Computed values

Calculations on the Na$_{\mathrm{Zn}}$–Mg$_{\mathrm{Zn}}$ pair in B4 zinc(II) oxide (q = -1) with DFT-r2SCAN (remark: such values missed their lab check, which had only other elements) yield a Zn 2p ΔBE (initial state, defective minus perfect crystal, 2-atom average at 2.8 Å from the defect center) of -0.52 eV, a Zn 2p binding energy shift relative to defect-free bulk in the initial-state approximation (single atom 4.0 Å from the defect centre) of -0.26 eV, a Zn 2p binding energy shift relative to defect-free bulk in the initial-state approximation (single atom 4.3 Å from the defect centre) of -0.28 eV and a Zn 2p ΔBE (initial state, defective minus perfect crystal, 2-atom average at 4.6 Å from the defect center) of -0.28 eV.